Simulation summary

Within PBEsol, trigonal AgC2N3 [P3121] (+2.25% shear strain between [0001] and [11-20]) (remark: without LO-TO splitting) is found to have a highest zone-center phonon of 2376 cm⁻¹.
Within MS2, MgIn2Se4 [I-42m] is found to have a calculated band gap of 1.51 eV.